- rhombohedral Mg<sub>2</sub>AsPSe<sub>6</sub> in R3: rVV10 (remark: doubtful) hole effective mass m<sub>h</sub>* harmonically averaged over directions 0.979 m₀
- tetragonal AgGeP<sub>2</sub> in I-42d: r²SCAN formation energy from the elements 0.09 eV/atom
- cubic Sr<sub>4</sub>Au<sub>4</sub>BiSb<sub>3</sub> in P-43m: MACE-MPA-0 (machine-learned potential) G<sub>Hill</sub> 10.43 GPa, Young's modulus E in the Hill approximation 29.15 GPa, largest normal-mode wavenumber at the simulation cell's Brillouin-zone center 134.4 cm^-1, SrAuBi–SrAuSb mixing energy (F-43m endmembers as reference) 0.453 meV per atom, ν<sub>H</sub> 0.397, v<sub>L</sub> (polycrystal) 2.772 km s⁻¹
- hexagonal Zr<sub>3</sub>RhCu<sub>2</sub>Al<sub>3</sub> in P-62m: MACE-MPA-0 (machine-learned potential) (remark: without LO-TO splitting) highest optical phonon frequency at Γ 294 cm^-1
- monoclinic ordered In<sub>0.5</sub>Ga<sub>0.5</sub>As<sub>0.25</sub>Sb<sub>0.75</sub> in Cm, at a pressure of 3 GPa: PET-MAD-S 1.6 (machine-learned potential) lowest optical phonon frequency at Γ (imaginary shown as negative) 37.98 cm^-1
- trigonal ordered ZnSe<sub>0.5</sub>Te<sub>0.5</sub> in P3m1, at a pressure of 0.5 GPa: r²SCAN lowest optical phonon frequency at Γ (imaginary shown as negative) 28.80 cm^-1
- rhombohedral In<sub>6</sub>AlP<sub>4</sub>As<sub>3</sub> in R3m: HSE theoretical bandgap 1.11 eV
- cubic Li<sub>8</sub>Po<sub>3</sub>Te in Pm-3m: r²SCAN static dielectric constant ε<sub>0</sub> 8.7